First-principles data

Task: estimate the r2SCAN result for Ba2CaWO6 in I4/m.
Answer: lattice contribution to the thermal conductivity at room temperature, maximized over direction (Boltzmann equation, r2SCAN functional) 1.42 W/mK

Q: What does AMSET without the carriers' screening of phonons (r2SCAN's bands fitted to HSE06's, with spin-orbit coupling) give for Zn4SeS3 in R3m?
A: The POP share of the total electron scattering rate at 900 K (pure crystal) is 95 %, the n-type power factor anisotropy at 900 K (AMSET, best-axis peak over worst-axis value at the same doping) is 1.0, the peak n-type thermoelectric power factor S²σ at 900 K along the most favorable axis, from AMSET is 4.8 μW/(cm K²), the σ (AMSET, n_e = 10¹⁹ cm⁻³, T = 900 K) is 71 S/cm and the electron mobility at n = 10¹⁹ cm⁻³ and 900 K (AMSET) is 44 cm2/V·s.

Task: estimate the r2SCAN result for the (31-2) surface of ZrTi4C5 in C2/m.
Answer: surface energy 1.7 J/m²

Q: What does Boltzmann equation in PET-MAD, on a structure that the potential relaxed and DFT didn't give for GeTe in R3m (temperature: 300)?
A: The ratio of coherences' conductivity κ_C to total lattice thermal conductivity at room temperature (Boltzmann equation, machine-learned force field) is 1.18 %, the MLIP-BTE ratio of four-phonon to total scattering for heat-conducting modes at room temperature is 17.6 %, the thermal-conductivity-weighted median phonon mean free path at room temperature from the BTE with a machine-learning interatomic potential is 15.4 nm, the κ_lat (a axis, 300 K, MLIP-BTE) is 5.22 W/mK, the BTE-calculated LTC along the b axis at room temperature using a machine-learning force field (MLFF) is 5.22 W/mK and the c-axis κ_lat at room temperature from Boltzmann transport with a machine-learned force field is 2.80 W/mK.
Measurements on GeTe (rhombohedral, R3m) find a thermal conductivity of 8 W/(m K) (300 K, total, p-type with high carrier concentration) and a thermal conductivity of 3.37 W/(m K) (polycrystal, 7.8e+20 carriers per cm³, 298 K, lattice part).

Q: What does r2SCAN give for Y3Mg2Pd3 in P63/mcm?
A: The formation energy per atom is -0.7 eV/atom.

Task: estimate the r2SCAN result for tetragonal Pd5TlP(112) surface in P4/mmm, #123.
Answer: surface energy 1.2 J/m²

Q: What does r2SCAN give for tetragonal Cu8In in I4/mmm, #139?
A: The phonon contribution to the resistivity at room temperature along the best-conducting axis is 3.19 μΩ·cm.

Q: What does r2SCAN give for the (011) surface of Na3BiO4 in P2/c?
A: The surface energy is 0.7 J/m².

Task: estimate the r2SCAN+DMFT at 600 K with a fixed double counting result for cubic TaMn in Pm-3m, #221.
Answer: sensitivity of the electrical resistivity to a factor-of-ten decrease in the assumed scattering rate 89 %

Q: What does r2SCAN give for rhombohedral HfTaC2 in R-3m, #166?
A: The formation energy per atom is -0.9 eV/atom.

Q: What does r2SCAN+rVV10 give for SrPb2(BO3)2 in P-3?
A: The ρ is 5.55 g/cm3, the energy relative to the most stable decomposition products is 38 meV per atom and the atomisation energy per atom is 5.76 eV/atom.

Q: What does r2SCAN give for hexagonal Mn6Si2B in P-62m, #189?
A: The modulus of rigidity (G) is 104 GPa and the E-modulus is 248 GPa.

Q: What does r2SCAN give for HfNi5 in F-43m?
A: The ρ is 10.85 g/cm3, the energy relative to the most stable decomposition products is 19 meV per atom, the atomisation energy per atom is 5.25 eV/atom and the total DOS at the Fermi energy is 0.70 per eV per atom.

Task: estimate the Boltzmann equation in r2SCAN result for Y3CrO6 in R-3 (temperature: 300, grain: 20).
Answer: mean fractional phonon linewidth at room temperature from r²SCAN Boltzmann transport calculations 1.16 % and proportion of κ_L due to wave-like phonon tunnelling at room temperature (Boltzmann equation, r2SCAN) 3.14 %

Task: estimate the r2SCAN+rVV10 result for rhombohedral ScInTe3 in R3m, #160 (temperature: 300, grain: 1).
Answer: lattice contribution to the thermal conductivity at room temperature, maximized over direction (Boltzmann equation, r2SCAN functional) 5.86 W/mK, κ_L (avg., isotopically pure, 300 K, r2SCAN-BTE) 4.47 W/mK, four-phonon contribution to the total scattering rate of heat-carrying phonons at room temperature (BTE, r2SCAN) 11.5 %, phonon mean free path at which the normalized cumulative κ_L reaches 0.5 (BTE with r2SCAN, T = 300 K) 43.0 nm, lattice thermal conductivity along the a axis at room temperature from the Boltzmann transport equation with r2SCAN 5.86 W/mK and phonon thermal conductivity along b at room temperature from r²SCAN Boltzmann transport calculations 5.86 W/mK

Task: estimate the G0W0@PBEsol result for alpha-tungsten carbide (start: PBEsol).
Answer: electron lifetime at 2 eV (G0W0 on PBEsol) 12.7 fs, electron IMFP at 2 eV from PBEsol-based G0W0 9.6 nm, inelastic lifetime τ of 2 eV holes from PBEsol-based G0W0 9.9 fs, inelastic mean free path λ_h for holes at 2 eV from one-shot GW with a PBEsol starting point 3.6 nm and electron IMFP at 5 eV from PBEsol-based G0W0 1.9 nm